1. ZrPI, sheet, +1% biaxial strain in its plane: r²SCAN hole conductivity effective mass (directional harmonic mean) 2.217 m0, ΔE vs. the undeformed cell 1.931 meV/atom, average in-plane stress (tensile positive) 0.685 N/m